Calculated properties

gas-phase dissociation V(tBu)Cl3 → V(tBu)Cl2 + Cl by B2GP-PLYP-D3(BJ)//ωB97X-D3(BJ) (remark: not checked against measurements; spin-contaminated) → bond dissociation energy at 0 K 3.30 eV
gaseous WH2Cl3, name: trichlorodihydridotungsten by binary-encounter-Bethe (BEB) theory on G0W0 levels//ωB97X-D3(BJ) (remark: not checked against measurements; a structure keeps a stray imaginary mode) → electron-impact ionization rate coefficient (Maxwellian electrons, kT = 2 eV) 4e-16 m³/s, electron-impact ionization rate coefficient (Maxwellian electrons, kT = 3 eV) 3.4e-15 m³/s, electron-impact ionization rate coefficient (Maxwellian electrons, kT = 5 eV) 2.3e-14 m³/s, electron-impact ionization rate coefficient (Maxwellian electrons, kT = 10 eV) 1.2e-13 m³/s
clean (110)-oriented GaAs surface, neutral O atom on As's site, 1.35 nm² simulation cell by r2SCAN+rVV10 (remark: includes a rearrangement of the surface; the dopant has lost some of that site's bonds) → mean length of the O atom's bonds to the host (in the second atomic layer) 1.96 Å
gas-phase oxidative addition of SiH₄ to RuH₂(PF₃)₃ to form RuH₃(SiH₃)(PF₃)₃ by PW6B95-D3(BJ) on a saddle from the learned potential OrbMol-v2 (remark: not checked against measurements; DFT didn't confirm this saddle) → transition-state electronic energy relative to the separated reactants (singlet path, step 2 of 2) -96.7 kJ/mol
dissociation of adsorbed H₂O into adsorbed OH and H on the Rh(111) surface precovered with 1.9 MeCp ligands per nm², periodic surface cell of 1.57 square nanometres by rev-vdW-DF2 (remark: not checked against measurements) → reaction energy (each species adsorbed separately) -0.09 eV
amorphous Ga-Zn-O with Ga:Zn = 1:1, Ga atom (bonded to 4 O; 3.94 Å from the defect) at an O vacancy (charge 0; the missing O was bonded to 2 Ga and 1 Zn; nearest metals Ga at 1.6 Å, Zn at 1.7 Å, Ga at 2.8 Å, Zn at 3.0 Å and Ga at 3.2 Å) by r2SCAN (remark: such values missed their lab check; a learned potential made the glass) → quadrupole coupling C_Q of ⁷¹Ga 4.1 MHz, field-gradient asymmetry η 0.51
an O vacancy with added N near the interface of amorphous La2O3 on amorphous SiO2, 1.8 Å into the amorphous La2O3 from interface 1 by TASK (remark: one site in one model; the passivant doesn't stay bonded at the defect; includes a wider rearrangement of the stack; an unsure charge correction; its depth differs with its charge; the same calculation in HSE06 missed its lab check) → transition level above valence band of amorphous La2O3 (+4/+1) 1.53 eV
rhombohedral perovskite LaAlO₃, Si–vacancy complex (Si_Al–V_Al), charge -2, atom: Si with 6 O at 1.71 to 1.84 Å, part of the defect by PBEsol ΔSCF on r2SCAN geometries (remark: such values missed their lab check; the frozen core may make Si's shifts 10 to 20% too large) → core-level Si 2p binding-energy shift (relative to Si on Al's site at charge +1) -0.53 eV
bimolecular gas-phase exchange AlH(CH₃)₂ + SiCl(CH₃)₃ → AlH(CH₃)Cl + Si(CH₃)₄ by PBE0-D3(BJ)//ωB97X-D3(BJ) (remark: not checked against measurements) → reaction enthalpy at 298 K -55.0 kJ/mol
clean Al(111) surface, C atom (in C6H14N; bonded to 3 H and C; one of 4 alike) of the adsorbed product of the step SiH3(NiPr2) → SiH3* + NiPr2*, adsorbed at an areal density of 0.91/nm² by PBEsol ΔSCF on r2SCAN+rVV10 geometries (remark: its lab check passed, but had no case like this; the product may have lower forms) → core-level C 1s binding energy (from the Fermi level, calibrated to one measured line) 284.65 eV
complexation reaction [ReO₃(OH)(H₂O)] + C₂H₂O₄ → [ReO₃(C₂HO₄)(H₂O)₂] in water, ligand, in any protonation state: oxalate by PBE0-D3(BJ)/SMD//B3LYP-D4 with no outer waters (remark: not checked against measurements, and ωB97M-V/SMD's mean absolute error on binding constants is 9.3 log units) → log10 of the equilibrium constant at 25 °C -3.6
polar orthorhombic HfO₂ (Pca2₁), Si–H complex (Si_Hf–Hᵢ), charge 0, spin 1/2, about C1 symmetry, nucleus: O with 3 Hf at 2.06 to 2.13 Å, 2.78 Å from the atom with the most spin by PBEsol on HSE06 geometries (remark: this charge is never the stable one; the electron may be partly the host's own) → isotropic ¹⁷O hyperfine coupling a -16.8 MHz, axial ¹⁷O hyperfine coupling b (A∥ = a + 2b) -3.82 MHz, quadrupole coupling eQVzz/h of ¹⁷O 1.35 MHz, net spin on the atom (in its Voronoi cell) 0.035 electrons
clean W(110) surface, F atom (in CF; bonded to C) of reacted CF2 (split into CF (on W) and F (on W)), adsorbed at an areal density of 0.88/nm² by r2SCAN ΔSCF on r2SCAN+rVV10 geometries (remark: its lab check passed, but had no case like this; other products may be lower) → core-level F 1s binding energy (from the Fermi level, calibrated to one measured line) 685.10 eV
β-Si₃N₄(0001) covered with NH₂ (6.0 nm⁻²) and NH (6.0 nm⁻²), band of the symmetric N-H stretch of weakly hydrogen-bonded NH2 bonded to Si (2 modes per cell) at the reacting site after the step N-H* + HfBr4 → N-HfBr3* + HBr, slab model with a cell area of 1.5 nm² by PBEsol (remark: not checked against measurements; the product may have lower forms) → infrared intensity (per cell, field normal to the surface) 32 km/mol
amorphous In-Ga-O with In:Ga = 1:1, nearest metal to an H on metal at an O vacancy holding one H (charge +1) by HSE06 ΔSCF on r2SCAN geometries (remark: not checked against measurements; a learned potential made the glass; some sites aren't minima in HSE06; some sites include a lasting rearrangement of the glass) → scatter (1σ) of the core-level In 3d binding-energy shift (over 7 sites where that is In) 0.25 eV
aqueous Ga-N scission with HCl as the etching species (GaCl₂(H₂O)-NHGa(OH)₂(H₂O) cluster for GaN), route starting with metal binding of the new group, in 1 M pre-associated etchant with 3 extra explicit solvent waters by PBE0-D3(BJ)/SMD//B3LYP-D4 (remark: this method missed its lab check; the change with temperature is unreliable; the metal has fewer neighbors than in many solids, so may react far more easily than its film; the metal may hold too few waters; ωB97M-V's barriers on metals are below measured ones; forms with a further bridge, which can be much lower, were left out) → log10 of the Eyring rate per bond in s⁻¹ (80 °C, 1 mol/L of preassociated etchant) 2.2